Computed values

With r2SCAN+rVV10, we obtain for Sr2MgBr6 (space group P2_1/c, monoclinic) a volume per atom of 29.4 Å³/atom.
With r2SCAN meta-GGA, we obtain for YZrZn4 (space group Pmmm, orthorhombic) a σ_abs/V for a small spherical nanoparticle in water at λ = 400–700 nm of 21 μm²/μm³ and a σ_abs/V for a small spherical nanoparticle in water at λ = 700–1350 nm of 6.6 μm²/μm³.
Calculations on SrMg2Au4 (space group I4/mmm, tetragonal) with r2SCAN meta-GGA yield a bulk modulus of 79 GPa.
With r2SCAN+rVV10, we obtain for RbSbBr6 (space group C2/c, monoclinic) a theoretical bandgap of 1.34 eV.
With r2SCAN meta-GGA, we obtain for CuAu4Zn2Sn (space group R-3m, rhombohedral) a formation energy of -0.09 eV atom⁻¹.
Calculations on C14H6N2O4 (space group P-1) with r2SCAN+rVV10 yield a carbon 2p occupation number per atom of 2.5, a normalized first moment of the occupied C 2p projected density of states about the VBM of -5.07 eV, a hydrogen 1s occupation number per atom of 0.6, a normalized first moment of the occupied H 1s projected density of states about the VBM of -6.00 eV, an oxygen 2p occupation number per atom of 4.6 and a normalized first moment of the occupied O 2p projected density of states about the VBM of -3.01 eV.
Calculations on CaMg11Pd (space group C2/m, monoclinic) with r2SCAN meta-GGA yield a perceptual lightness L* of 91, an a* of 0.00, a b* coordinate in CIELAB colour space of 1 and a chroma C* of 1.
Calculations on Li2Ca2Ta3O10 (space group I4/mmm) with r2SCAN meta-GGA yield a 11 component of the elastic stiffness tensor in Voigt notation of 349 GPa, a 12 component of the elastic stiffness tensor in Voigt notation of 97.6 GPa, a 13 component of the elastic stiffness tensor in Voigt notation of 68.8 GPa, a 33 component of the elastic stiffness tensor in Voigt notation of 133 GPa, a 44 component of the elastic stiffness tensor in Voigt notation of 65.7 GPa and a 66 component of the elastic stiffness tensor in Voigt notation of 69.0 GPa.
Calculations on BaCa5 (space group P-62m) with r2SCAN meta-GGA yield a shortest Ca–Ca bond length of 3.97 Å and a nearest-neighbour Ba–Ca distance of 4.05 Å.
With r2SCAN meta-GGA, we obtain for TiCo2Cu (space group P4/mmm) a formation energy of -0.12 eV atom⁻¹.
With r2SCAN meta-GGA, we obtain for Y5Ru2In2 (space group Cmce, orthorhombic) a mean Y Bader volume of 17.8 Å^3, a mean Ru Bader volume of 31.4 Å^3 and a mean In Bader volume of 39.7 Å^3.
Calculations on BaCu2GeSe4 (space group I222, orthorhombic) with r2SCAN+rVV10 yield a magnitude of the Cu quadrupole coupling constant of 42.5 MHz, a highest Cu NQR frequency of 21.3 MHz, a principal component of the electric field gradient at the germanium site of 0.27 ×10²¹ V/m², an EFG asymmetry parameter η at the Ge site of 0.49, a magnitude of the Ge quadrupole coupling constant of 1.26 MHz and a highest Ge NQR frequency of 0.206 MHz.